| Crystal | Symmetry | Case | Method | Remark | Result |
|---|---|---|---|---|---|
| tetragonal ordered Sn0.125Ge0.25Si0.625 | P-42m, No. 111 | neutral Ge on the Si site (next to 4 Si), 32-atom cell | DFT-HSE06 | - | computed largest gap near EF 0.733 eV; computed HOMO-LUMO energy gap ΔEHL 0.733 eV |
| ZnB2C8N8 | P-3m1 | sheet, 2 layers | HSE06+D3 | - | computed minimum direct band gap 6.523 eV |
| hexagonal ordered Hf2Se0.5S0.5 | P-6m2, No. 187 | Ti on the Hf site (3-fold site), 1 in 16 | r²SCAN+SOC | - | substitutional energy 0.26 eV |
| monoclinic NbCrS5 | P21/m, No. 11 | two-dimensional structure, 1 layer | r²SCAN+rVV10 | - | formation energy -0.95 eV/atom |
| tetragonal Ba2Lu2O5 | P4/mmm, No. 123 | Zr on the Lu site, 1 in 8 | ωB97X | - | computed HOMO-LUMO energy gap ΔEHL 4.777 eV; total magnetization of the cell 1 Bohr magnetons; highest spin moment of any atom 0.084 Bohr magnetons |
| RbAmO2F2 | R-3m | (11-20) surface, 8.5 Å film | DFT-HSE06 | doubtful | E_vac − E_CBM 2.67 eV |
| monoclinic ZrNi5Zn7 | C2, No. 5 | neutral Zn on the Ni site (11-fold site), 26-atom cell | DFT-r2SCAN | - | density of states within about 0.4 eV of the Fermi energy 0.528 states/eV per atom |
| SrLu2O4 | Cmcm | Ca substituting for Sr, 1 in 4 | DFT-HSE06 | - | substitutional energy -0.15 eV |
| rhombohedral Sc4IrNi2 | R-3m, No. 166 | neutral interstitial H atom, 28-atom cell, from the pure elements | rMS-RPBEl | doubtful: it includes the strain energy of another functional's geometry | ΔEf -0.42 eV |
| monoclinic TiNbCN | C2/m, No. 12 | - | DFT-HSE06 | - | density of states within about 0.4 eV of the Fermi energy 0.304 states/eV per atom |
| tetragonal TiW4Si10 | I4/mmm, No. 139 | Al on the Si site (site 5 of 5), 10% Al | rVV10+SOC | - | density of states within about 0.4 eV of the Fermi energy 0.305 states/eV per atom |
| Ta2Pt4Ni3 | C2/m | (001) surface, 15.1 Å film | DFT-HSE06 | - | density of states within about 0.2 eV of the Fermi energy 0.465 states/eV per atom |
| ZrTiSe3Te | P3m1 | Hf substituting for Ti, 1 in 4 | HSE12s | doubtful | density of states within about 0.4 eV of the Fermi energy 0.143 states/eV per atom |
| Y2Pt3CuGe4 | P-4m2 | neutral Y-on-Pt antisite (5-fold site), 30-atom cell, from the pure elements | optB88-vdW | doubtful: it includes the strain energy of another functional's geometry | ΔEf 2.77 eV |
| monoclinic Hg2Be3Se3Te2 | Cm, No. 8 | - | WC | - | computed band-gap energy 0.38 eV |
| trigonal SrAu2AgAl2 | P-3m1, No. 164 | (11-20) surface plane, 8.8 Å film | r²SCAN+rVV10 | - | computed band-gap energy 0.00 eV |